Crystal & Case & Functional & Remark & Shortest interfacial Cl-Au bond, adsorbate Cl to substrate Au [angstrom] & Largest change in d(Si–Cl) from the free to the adsorbed molecule [angstrom] \\
\hline
Me3SiCl/Au(111) (clean surface) & coverage 0.86 per nm², intact & r²SCAN+rVV10 & the real surface's reconstruction is left out & 3.01 & 0.024 \\